Computed values

Compound  Space group  Functional  Remark  Onset of direct absorption at 1 per μm [eV]  Calculated onset above band gap [eV]  Onset of direct absorption at 10 per μm [eV]  Direct absorption at 589 nm [per μm]  Efficiency of an ideal solar cell 0.5 μm thick by direct absorption [%]
LiAgMgCl4  Imma  r²SCAN shifted to the HSE06 gap  -  4.91  0.10  6.23  0.00  0.0
cesium hexafluoroantimonate  R$\bar{3}$m  r²SCAN shifted to the HSE06 gap  -  8.31  0.57  8.58  0.00  0.0
HoK$_{3}$Nd$_{2}$O$_{6}$  C2/m  r²SCAN shifted to the HSE06 gap  4f levels left out  5.35  0.11  5.58  0.00  0.0
Nd3TaO7  Cmcm  r²SCAN shifted to the HSE06 gap  4f levels left out  5.45  0.32  5.85  0.00  0.0
O$_{9}$RaSi$_{4}$  P$\bar{6}$c2  r²SCAN shifted to the HSE06 gap  -  7.49  1.43  8.76  0.00  0.0
C$_{16}$H$_{14}$N$_{2}$O$_{4}$S  P$\bar{1}$  r²SCAN+rVV10 shifted to the HSE06 gap  -  3.19  0.04  4.50  0.00  1.4
F$_{5}$InLiNa  C2/c  r²SCAN shifted to the HSE06 gap  -  7.57  0.31  8.04  0.00  0.0
Cl$_{5}$Cs$_{2}$MgTl  Immm  r²SCAN+rVV10 shifted to the HSE06 gap  -  5.44  0.11  6.03  0.00  0.0
orthorhombic C₁₃H₉CoNO₅  Imma, #74  r²SCAN+rVV10 shifted to the HSE06 gap  -  3.24  0.09  3.65  0.00  2.6
CdCl$_{6}$InNa  P$\bar{3}$1c  r²SCAN+rVV10 shifted to the HSE06 gap  -  5.01  0.10  5.49  0.00  0.0
K$_{3}$Nd$_{2}$Se$_{6}$Sm  C2/m  r²SCAN+rVV10 shifted to the HSE06 gap  4f levels left out  3.25  0.62  3.37  0.00  2.0
Br$_{8}$Cs$_{6}$Ra  R$\bar{3}$  r²SCAN+rVV10 shifted to the HSE06 gap  -  5.35  0.07  6.09  0.00  0.0
C$_{15}$H$_{11}$NO$_{4}$  P$\bar{1}$  r²SCAN+rVV10 shifted to the HSE06 gap  -  3.72  0.04  4.70  0.00  0.4
Br$_{5}$ILa$_{2}$  Pm  r²SCAN+rVV10 shifted to the HSE06 gap  -  4.33  0.15  4.46  0.00  0.0
GdO$_{8}$Rb$_{3}$V$_{2}$  P$\bar{3}$m1  r²SCAN shifted to the HSE06 gap  -  5.06  0.12  5.33  0.00  0.0
F$_{12}$LiTl$_{2}$V$_{3}$  R$\bar{3}$m  r²SCAN+U shifted to the HSE06 gap  -  3.48  0.38  6.79  0.00  1.0
BaSrBr2F2  P4mm  r²SCAN shifted to the HSE06 gap  -  6.53  0.43  7.08  0.00  0.0
CaYO(BO3)  Pnma  r²SCAN shifted to the HSE06 gap  -  6.37  0.31  7.63  0.00  0.0
RbSb4F13  I4/m  r²SCAN+rVV10 shifted to the HSE06 gap  -  6.20  0.11  6.48  0.00  0.0
F$_{6}$GaMgTl  Imma  r²SCAN shifted to the HSE06 gap + SOC  -  6.37  0.02  6.37  0.00  0.0
C$_{12}$H$_{6}$O$_{3}$  C2/c  r²SCAN+rVV10 shifted to the HSE06 gap  -  4.11  0.18  4.49  0.00  0.0
C9H21CuIN3  P-1  r²SCAN+rVV10 shifted to the HSE06 gap  -  4.74  0.54  4.85  0.00  0.0
H$_{2}$RbS$_{2}$Tl  I4/m  r²SCAN shifted to the HSE06 gap  -  3.00  0.21  3.81  0.00  4.6
LaNa$_{3}$Nb$_{2}$O$_{12}$Ti$_{2}$  C2  r²SCAN shifted to the HSE06 gap  -  4.17  0.51  4.43  0.00  0.1